Calculated properties

PdNiSi2O8 (Imm2); HSE06 (remark: doubtful); calculated band gap: 1.2 eV
Pt2MoSe5Te (P3m1); HISS; calculated band gap: 0.0 eV
Ti3Al (Pm-3n); HISS (remark: doubtful: the average over energy may be far from the value at the Fermi level itself, and can even change the other way); density of states within about 0.2 eV of the Fermi level: 0.998 states/eV per atom
BaSr2CdTe4 (P2/m); MS-PBEl; calculated band gap: 1.0 eV